First-principles data

With r²SCAN+rVV10 shifted to the HSE06 gap, we obtain for LiTlPb2Br6 [R3] an onset of direct absorption at 1 per μm of 3.48 eV, a calculated onset above band gap of 0.03 eV, an onset of direct absorption at 10 per μm of 3.88 eV, a direct absorption at 589 nm of 0.00 per μm and an efficiency of an ideal solar cell 0.5 μm thick by direct absorption of 1.3 %.
With r²SCAN shifted to the HSE06 gap, we obtain for Na2PdIn2O6 [C2/m] an onset of direct absorption at 1 per μm of 3.81 eV, a calculated onset above band gap of 0.23 eV, an onset of direct absorption at 10 per μm of 4.06 eV, a direct absorption at 589 nm of 0.00 per μm and an efficiency of an ideal solar cell 0.5 μm thick by direct absorption of 0.3 %.
With r²SCAN shifted to the HSE06 gap with spin–orbit coupling, we obtain for CaGa2I8 [C2/m] an onset of direct absorption at 1 per μm of 3.07 eV, a calculated onset above band gap of 0.15 eV, an onset of direct absorption at 10 per μm of 3.65 eV, a direct absorption at 589 nm of 0.00 per μm and an efficiency of an ideal solar cell 0.5 μm thick by direct absorption of 3.8 %.
Calculations on CaCr3O(PO4)3 [P2_1/m] with r²SCAN+U shifted to the HSE06 gap yield an onset of direct absorption at 1 per μm of 3.16 eV, a calculated onset above band gap of 0.19 eV, an onset of direct absorption at 10 per μm of 5.45 eV, a direct absorption at 589 nm of 0.00 per μm and an efficiency of an ideal solar cell 0.5 μm thick by direct absorption of 2.4 %.
Calculations on AgMoO3F [P21/m] with r²SCAN shifted to the HSE06 gap yield an onset of direct absorption at 1 per μm of 3.18 eV, a calculated onset above band gap of 0.04 eV, an onset of direct absorption at 10 per μm of 3.24 eV, a direct absorption at 589 nm of 0.00 per μm and an efficiency of an ideal solar cell 0.5 μm thick by direct absorption of 3.0 %.
Calculations on Fr3(B12H12)At [R-3m] with r²SCAN shifted to the HSE06 gap with spin–orbit coupling yield an onset of direct absorption at 1 per μm of 4.12 eV, a calculated onset above band gap of 0.07 eV, an onset of direct absorption at 10 per μm of 5.31 eV, a direct absorption at 589 nm of 0.00 per μm and an efficiency of an ideal solar cell 0.5 μm thick by direct absorption of 0.0 %.
Calculations on LTT Nd2NiO4 with r²SCAN+U shifted to the HSE06 gap (remark: 4f levels left out) yield an onset of direct absorption at 1 per μm of 4.45 eV, a calculated onset above band gap of 1.01 eV, an onset of direct absorption at 10 per μm of 5.27 eV, a direct absorption at 589 nm of 0.00 per μm and an efficiency of an ideal solar cell 0.5 μm thick by direct absorption of 0.0 %.
Calculations on CH6ClN2NaO2 [Pmn21] with r²SCAN+rVV10 shifted to the HSE06 gap yield an onset of direct absorption at 1 per μm of 7.13 eV, a calculated onset above band gap of 0.56 eV, an onset of direct absorption at 10 per μm of 7.46 eV, a direct absorption at 589 nm of 0.00 per μm and an efficiency of an ideal solar cell 0.5 μm thick by direct absorption of 0.0 %.
Calculations on Rb3SF [P4/mbm] with r²SCAN+rVV10 shifted to the HSE06 gap yield an onset of direct absorption at 1 per μm of 3.28 eV, a calculated onset above band gap of 0.04 eV, an onset of direct absorption at 10 per μm of 4.44 eV, a direct absorption at 589 nm of 0.00 per μm and an efficiency of an ideal solar cell 0.5 μm thick by direct absorption of 2.3 %.
Calculations on SrInPaO5 [C2/c] with r²SCAN shifted to the HSE06 gap yield an onset of direct absorption at 1 per μm of 4.81 eV, a calculated onset above band gap of 0.46 eV, an onset of direct absorption at 10 per μm of 5.49 eV, a direct absorption at 589 nm of 0.00 per μm and an efficiency of an ideal solar cell 0.5 μm thick by direct absorption of 0.0 %.
Calculations on KCrP2S7 [C2] with r²SCAN shifted to the HSE06 gap yield an onset of direct absorption at 1 per μm of 3.11 eV, a calculated onset above band gap of 0.06 eV, an onset of direct absorption at 10 per μm of 3.47 eV, a direct absorption at 589 nm of 0.00 per μm and an efficiency of an ideal solar cell 0.5 μm thick by direct absorption of 3.3 %.
With r²SCAN+U shifted to the HSE06 gap, we obtain for Ni2FePaO6 [R3] an onset of direct absorption at 1 per μm of 3.55 eV, a calculated onset above band gap of 0.15 eV, an onset of direct absorption at 10 per μm of 3.82 eV, a direct absorption at 589 nm of 0.00 per μm and an efficiency of an ideal solar cell 0.5 μm thick by direct absorption of 1.0 %.